Computed values

formula & system & theory & remark & decadic logarithm of the rate coefficient in s⁻¹ for reaction out of the adsorbed state at 250 °C \\
\hline
amorphous HfO2 bearing 6.7 fluorine atoms per square nanometer & reaction MoO2Cl2 → MoO2Cl* + Cl*, in-plane cell area 1.19 nm², pressure of the gas 10 Pa & transition-state theory on optB88-vdW//r²SCAN+rVV10 & r2SCAN+rVV10 missed its lab check on sticking probabilities; includes a rearrangement of the surface; one patch of a glass that a learned potential made; the slab has a lower form; with estimated vibrations & 0.7 \\